Computed values

At the rev-vdW-DF2 level, the TaBr5* → TaBr4* + Br* step on Si-terminated TaSi2(10-12) at a CH3 precoverage of 6.5 nm⁻² (surface cell area 1.53 nm²) (remark: the saddle has no imaginary mode on a rigid slab; the surface itself rearranges; the layer rearranges into a higher form than its reference, and a lower one may exist; getting through the layer probably has a higher barrier) shows a Ta-Br distance in the transition state (breaking bond) of 3.22 Å, a net Bader charge on the adsorbate in the transition state of -1.19 e and a zero-point correction to the forward barrier of 0.01 eV.